| Crystal | Space group | System | Theory | Result |
|---|---|---|---|---|
| C2 Ge5 Si8 Sn1 | Fmm2, no. 42 | +1.5% shear strain between [100] and [010] | DFT-r2SCAN | mean distance to the nearest neighbour 2.265 Å; shortest distance from Ge to its first shell of neighbours 2.341 Å; longest distance from Ge to its first shell of neighbours 2.364 Å |
| 4H-SiC | - | +3.6% shear strain between [1-100] and [0001] | DFT-HSE06 | mean distance to the nearest neighbour 1.871 Å; shortest distance from C to its first shell of neighbours 1.869 Å; longest distance from C to its first shell of neighbours 1.895 Å |
| ZnSnP14 | Pnma | +3% uniaxial strain along [010], other dimensions held | DFT-HSE06 | mean distance to the nearest neighbour 2.251 Å; shortest distance from Zn to its first shell of neighbours 2.457 Å; longest distance from Zn to its first shell of neighbours 2.513 Å |
| C15 NbCo2 | Fd-3m | -3.6% uniaxial strain along [111], other dimensions held | DFT-r2SCAN | mean distance to the nearest neighbour 2.429 Å; shortest distance from Co to its first shell of neighbours 2.302 Å; longest distance from Co to its first shell of neighbours 2.358 Å |
| NiPt4Al5 | P3m1 | on the lattice of NiAg4Al5 | DFT-r2SCAN | mean distance to the nearest neighbour 2.580 Å; mean distance from the Pt site to its 12 nearest neighbours 2.852 Å |
| Ag2 Ca1 Ga4 Y1 | Amm2, no. 38 | -4.5% uniaxial strain along [100], other dimensions held | DFT-r2SCAN | mean distance to the nearest neighbour 2.671 Å; shortest distance from Y to its first shell of neighbours 2.978 Å; longest distance from Y to its first shell of neighbours 3.737 Å |
| Fe2 Ge4 La3 | C2/m, no. 12 | +3.6% shear strain between [100] and [010] | DFT-PBEsol | mean distance to the nearest neighbour 2.578 Å; shortest distance from Ge to its first shell of neighbours 2.330 Å; longest distance from Ge to its first shell of neighbours 2.371 Å |
| In2 O7 Si2 | C2/m, no. 12 | +1.6% uniaxial strain along [001], other dimensions held | DFT-HSE06 | mean distance to the nearest neighbour 1.721 Å; shortest distance from Si to its first shell of neighbours 1.614 Å; longest distance from Si to its first shell of neighbours 1.640 Å |